Calculated properties

compound & symmetry & system & functional & remark & substitution energy E$_{sub}$ [eV] \\
\hline
zinc-blende HgSe & F-43m & As substituting for Se, 1 in 16 & LDA & doubtful: it includes the strain energy of another functional's geometry & 0.97 \\
In$_{2}$AlGaAs$_{3}$Sb & Pmm2, orthorhombic & Pb$_\text{In}$, sublattice concentration 1/8 & PET-OMAD-S (machine-learned potential) & - & 1.01 \\
Zn$_{3}$S$_{2}$Se & P3m1, trigonal & I$_\text{Se}$ (site 1 of 2), sublattice concentration 1/8 & LDA & doubtful: it includes the strain energy of another functional's geometry & 1.99 \\
Mg$_{2}$SnGeO$_{6}$ & R3, rhombohedral & Sb$_\text{Sn}$, sublattice concentration 1/4 & LAK & doubtful: it includes the strain energy of another functional's geometry & 2.11 \\
Ge$_{7}$Si & P3m1, trigonal & Al$_\text{Si}$, sublattice concentration 1/4 & PBEsol & doubtful & 0.24 \\
Ge$_{3}$Si$_{3}$N$_{8}$ & R-3m, rhombohedral & Ga$_\text{Si}$, sublattice concentration 1/6 & PET-OMAD-S (machine-learned potential) & - & 3.60 \\
LaTaN$_{2}$O & Fmmm, orthorhombic & Se$_\text{N}$ (6-fold site), sublattice concentration 1/12 & PBEsol & - & 2.49 \\
Ni$_{4}$GeSi$_{3}$ & R3, rhombohedral & Sb$_\text{Ge}$, sublattice concentration 1/4 & LDA & doubtful: it includes the strain energy of another functional's geometry & 1.66 \\
Mg$_{2}$Zn$_{3}$O$_{5}$ & R3m, rhombohedral & Ga$_\text{Zn}$ (site 2 of 3), sublattice concentration 1/9 & PET-OMat-S (machine-learned potential) & - & -0.04 \\
Cd$_{2}$SSe & R3m, rhombohedral & N$_\text{S}$, sublattice concentration 1/7 & PBE & doubtful: it includes the strain energy of another functional's geometry & 3.86 \\
Ge$_{7}$Si$_{5}$ & P3m1, trigonal & B$_\text{Si}$ (site 4 of 5), sublattice concentration 1/15 & r²SCAN & - & 0.93 \\
3C-SiC & F-43m & Al substituting for Si, 1 in 27 & SevenNet-l3i5 (machine-learned potential) & - & 0.66 \\